Hg3Sb2OF6 (C2) by hybrid DFT (HSE06) -> calculated minimum direct band gap 3.08 eV
Li₃La₇(BO₃)₈ (P1, no. 1), gap: HSE06, wavelength: 266, thickness: 500 by r²SCAN with independent particles and HSE06's gap, at 266 nm -> sub-direct-gap refractive index n(266 nm) 1.92, birefringence at 266 nm (if below the direct band gap) 0.082
Ni3BeH (P4/mmm) by DFT (r2SCAN) -> minimum over directions of the r2SCAN phonon-limited resistivity ρ at 300 K 4.84 uOhm cm, resistivity ratio of the least conductive to the most conductive direction at the r2SCAN level 2.33, resistivity due to phonon scattering at 77 K, calculated with Ziman's formula 0.59 uOhm cm, r2SCAN phonon-limited TCR at 300 K 0.452 % per K, τ_Drude (300 K, r2SCAN) 28.9 fs, plasma energy ħω_p (r2SCAN) 5.32 eV
bismuth trifluoride (P6₃/mmc, no. 194) by r²SCAN+rVV10 (remark: without LO-TO splitting) -> highest-frequency Γ mode without LO–TO splitting 465 cm⁻¹
LaGa₂ intermetallic (P6/mmm, no. 191) by DFT (r2SCAN) -> phonon-limited resistivity along the most conductive direction at 300 K 44.21 uOhm cm
Na₆SnAs (sodium tin arsenide) (P6̄m2, no. 187) by DFT (r2SCAN) -> formation energy -0.35 eV per atom
Rh₄PbBi intermetallic (P6̄m2, no. 187) by DFT (r2SCAN) -> formation energy 0.04 eV per atom
KBr₂Cl (Pnma, no. 62) by r²SCAN+rVV10 -> top vibrational frequency ν_max at q = 0 (no LO–TO correction) 266 cm⁻¹, position of the strongest Raman peak between 150 and 450 cm⁻¹ 246 cm⁻¹, absolute Raman efficiency of the dominant line in the 150–450 cm⁻¹ window 1454.2 10⁻⁹ per cm and steradian, total Raman scattering efficiency in the 150–450 cm⁻¹ range (excluding LO modes) 3473.4 10⁻⁹ per cm and steradian, peak area of the strongest Raman mode in the 150–450 cm⁻¹ region normalized to the area of the entire spectrum 32 %
Li₁₂BaSn intermetallic (Fm3̄c, no. 226) by DFT (r2SCAN) -> largest local moment 0.15 μB, magnetization 0.06 T, spin polarization ratio at the Fermi energy (absolute value) 30 %
K2Na3(CN2)2(N3) (C2/m) by DFT (r2SCAN) -> formation energy -0.42 eV per atom
ditellurium chloride (Cmcm, no. 63) by an independent-particle absorption spectrum (r²SCAN+D4, shifted to HSE06's gap) (remark: by direct transitions alone, 0.11 eV above the indirect gap) -> photon energy at α = 1 × 10⁴ cm⁻¹ 0.55 eV
Yb₄MgRh₆Sb₆ (ytterbium magnesium rhodium antimonide) (Im3̄m, no. 229) by DFT (r2SCAN) -> volume 20.5 Å3/atom